bare Si(100) in the p(2×2) buckled-dimer reconstruction, Ru atom (in O4Ru; bonded to 4 O) of reacted RuO4 (inserted into a surface Si-Si bond), adsorbate coverage of 0.85 per nm² / r2SCAN+rVV10 (remark: other products may be lower) / Ru-O bond length (min) 2.00 Å / distance from Ru to its farthest bonded O neighbor 2.04 Å / vertical distance above the highest heavy atom of the adsorbate-free surface 1.2 Å